Formula & Symmetry & System & Theory & Remark & Vacuum work function [eV] \\
\hline
CoPt5 & P-62m & (10-10) surface, 4.1 Å film & DFT-HSE06 & - & 5.0 \\
(001) CaLa4Te5 surface & I4/mmm, no. 139 & slab thickness = 16.0 Å & DFT-HSE06 & - & 3.0 \\
(100) Fe4GaZn surface & C2/m, no. 12 & slab thickness = 10.5 Å & DFT-PBEsol & - & 4.1 \\
(110) AuCa5Zn4 surface & P4/mmm, no. 123 & slab thickness = 10.2 Å & DFT-r2SCAN & - & 3.0 \\
(11-20) Nb2Ru3Ti surface & P-3m1, no. 164 & slab thickness = 8.8 Å & HSE12 & - & 4.7 \\
MnIr5 & - & (010) film, about 11 Å thick, with Pt for the outermost Ir & BEEF-vdW & - & 5.5 \\
(100) Mg2SrZn2 surface & I4/mmm, no. 139 & slab thickness = 11.0 Å & r²SCAN+rVV10 & - & 3.4 \\
(100) AlIrO4 surface & Cmmm, no. 65 & slab thickness = 6.2 Å & DFT-r2SCAN & - & 7.3 \\
Hf3S2Se6Zr & - & neutral Se monovacancy (V_Se) (site 6 of 6) in a sheet, 36-atom simulation cell & r²SCAN+rVV10 & - & 4.8 \\
(100) Ag4Al2La surface & I4/mmm, no. 139 & slab thickness = 3.5 Å & r²SCAN+SOC & - & 4.2 \\
NiPS & P21/c & (001) surface, 10.9 Å film & HISS & - & 5.5 \\
(11-20) GeNiSr2 surface & R3m, no. 160 & slab thickness = 4.2 Å & DFT-r2SCAN & - & 2.8 \\
(010) Co6Ga5Hf surface & Cmmm, no. 65 & slab thickness = 6.1 Å & HISS & doubtful & 4.5 \\
BrCuO2 & - & thin film exposing the (11-20) face, thickness t ≈ 9 Å (ordered-cell indices), Ag substitution at the outermost Cu sites & DFT-HSE06 & - & 5.8 \\
(10-11) Co6Nb2Ta5 surface & R-3m, no. 166 & slab thickness = 4.2 Å & DFT-r2SCAN & - & 4.2 \\
(100) LaP2Rh2 surface & P4/nmm, no. 129 & slab thickness = 12.5 Å & DFT-HSE06 & - & 3.9 \\
(11-20) AsCNbTi surface & P-3m1, no. 164 & slab thickness = 8.1 Å & optB88-vdW & - & 4.2 \\
(10-10) GaYZn2 surface & P63/mmc, no. 194 & slab thickness = 3.7 Å & DFT-HSE06 & doubtful & 3.2 \\
Hf3SiN & Cmcm & (110) surface, 12.9 Å film & optB88-vdW & - & 3.9 \\
VB3 & C2/m & (001) surface, 16.5 Å film & mBEEF & - & 4.4 \\
(110) GaRu2V surface & Fm-3m, no. 225 & slab thickness = 4.2 Å & DFT-r2SCAN & - & 4.8 \\
SiTe2 & - & Al atom occupying a Si lattice site (Al_Si) in a sheet, substitution level 1/8 & DFT-r2SCAN & - & 5.4 \\
(110) Cu5Rh surface & P4/mmm, no. 123 & slab thickness = 3.7 Å & DFT-HSE06 & - & 4.6 \\
(110) AuY2Zn surface & Fm-3m, no. 225 & slab thickness = 10.0 Å & OFR2 & - & 3.5 \\
(11-20) Mg2PtSn surface & P63/mmc, no. 194 & slab thickness = 11.5 Å & DFT-PBEsol & - & 4.1 \\
(001) Co3Fe2Mn2 surface & I4/mmm, no. 139 & slab thickness = 9.9 Å & DFT-r2SCAN & - & 3.7 \\
(0001) Ge2Ni3 surface & R-3m, no. 166 & slab thickness = 12.2 Å & DFT-r2SCAN & - & 4.7 \\
(110) GeIrP surface & Pmn21, no. 31 & slab thickness = 10.1 Å & r²SCAN+SOC & - & 4.9 \\
NbSe5 & Cmcm, no. 63 & 2D form, 3-layer slab & HSE06+D3(BJ) & doubtful & 4.3 \\
(010) GePtZr surface & Pnma, no. 62 & slab thickness = 7.9 Å & rVV10 & - & 4.6 \\
OsRuP4 & P2/m & (110) surface, 7.5 Å film & vdW-DF-cx & - & 5.0 \\
LaNiSnSi & Cmcm & (001) surface, 6.5 Å film & DFT-PBEsol & - & 4.0 \\